Computed values

formula; case; method; remark; result
free pair of neutral zinc and cadmium atoms; lowest-energy state found, with respect to the isolated atoms; scalar-relativistic Hartree-Fock; not checked against measurements; "interaction energy (0.8 Å apart) 407.8 eV; interaction energy (0.9 Å apart) 259.4 eV; interaction energy (1 Å apart) 168.3 eV; interaction energy (1.1 Å apart) 108.3 eV; interaction energy (1.2 Å apart) 69.15 eV; interaction energy (1.3 Å apart) 44.77 eV"
amorphous multicomponent oxide with In, Ga and Zn cations in a mole ratio of 2:1:1; "Ga atom (bonded to 5 O; to 4 O without the defect; 3.75 Å from the defect) at an O vacancy (charge +2; the missing O was bonded to 2 In and 1 Ga; nearest metals In at 2.2 Å, Ga at 2.9 Å, Zn at 3.2 Å, In at 3.4 Å and Ga at 3.8 Å)"; DFT (r2SCAN); "not checked against measurements; a learned potential made the glass; without the cell's charged background, about 0.2 eV higher per unit of positive charge; with the core hole its sign may differ"; "initial-state Ga 1s binding-energy shift (relative to its element's mean in the defect-free film) -0.11 eV; initial-state Ga 1s binding-energy shift (relative to the same atom without the defect) 0.01 eV"
gas-phase reaction Si(CH3)3(NHSi(CH3)3) + SiH3OH → Si(CH3)3(OSiH3) + Si(CH3)3(NH2); "second reactant: a molecular model of a lone silanol, in its smallest model; surface modeled: silica"; PBE0-D3(BJ)//ωB97X-D3(BJ); not checked against measurements; activation enthalpy at 298 K (from separated reactants, singlet path) 70.6 kJ/mol
perovskite cell of 8 BaTiO3 units with 5 of its titanium atoms replaced by zirconium; one quasi-random cell, stress-free, space group Amm2; r²SCAN+rVV10; "not checked against measurements; functionals give different space groups"; largest displacement of O from its ideal site 0.10 Å